DFT results

Task: estimate the r2SCAN+rVV10 result for SmYS2Br2 (Pmm2) (remark: 4f levels left out).
Answer: energy above hull 29 meV/atom and density 4.31 g/cm³

Q: What does r²SCAN give for orthorhombic Sr₃Ag₂Al₉ (Immm, no. 71)?
A: The bulk modulus is 60 GPa.

Q: What does r²SCAN give for tetragonal Sr₂NiPt₃Sn₄ (P4̄m2, no. 115)?
A: The width of hyperbolic range is 0.00 eV and the mean interband ε2 from 800 to 2500 nm is 37.

Q: What does r²SCAN give for Sr2MgIn (P4/mmm)?
A: The mean Bader charge (Sr) is 1.21 e, the mean Bader charge (Mg) is -0.73 e and the mean Bader charge (In) is -1.70 e.

Q: What does r²SCAN give for rhombohedral Y₄Ag₂AuAl (R3̄m, no. 166)?
A: The elastic constant (C11) is 117 GPa, the elastic constant (C12) is 61.3 GPa, the elastic constant (C13) is 50.1 GPa, the elastic constant (C33) is 129 GPa, the elastic constant (C44) is 28.6 GPa and the elastic constant (C14) is -10.3 GPa.

Task: estimate the r²SCAN result for PdPtAgSb (F-43m) (remark: metallic, and in good metals electrons carry most of the heat).
Answer: bulk over shear modulus 6.36, longitudinal sound speed 3.73 km/s, transverse sound speed 1.34 km/s, mean sound speed 1.53 km/s, Debye temperature 176 K and minimum lattice thermal conductivity 0.53 W/(m K)

Q: What does r2SCAN+rVV10 give for NiPS3 (C2/m)?
A: The electron mass within layers is 3.1 m_e, the electron density of states mass is 4.7 m_e, the effective density of conduction states at 300 K is 2.6e+20 per cm³, the distance to the next conduction band of its spin is 0.01 eV, the hole mass is 1.9 m_e and the hole mass within layers is 1.8 m_e.

Q: What does r2SCAN+rVV10 give for C2PN3Cl4 (Cmcm)?
A: The mean Bader basin volume (C) is 5.6 Å³, the mean Bader basin volume (P) is 4.7 Å³, the mean Bader basin volume (N) is 16.1 Å³ and the mean Bader basin volume (Cl) is 30.8 Å³.